Computed values

According to PET-OMAD-S (machine-learned potential), MgPb₄S₃Se₂ (Cm, No. 8) has a volume of 25.2 Å³ per atom.

At the SCAN level, AuAg (P6̄m2, No. 187) shows a density of states within about 0.2 eV of the Fermi level of 0.281 states/eV per atom and a mean Fermi velocity of 13.30 10⁵ m/s.